With PBEsol at r2SCAN's lattice, we obtain for the N_C–Al_C complex in diamond (C) (Cs-symmetric defect, net charge -2) a mean N–C distance over 2 neighbors of the defect N atom in a 96-site cell with one k-point of 1.355 Å.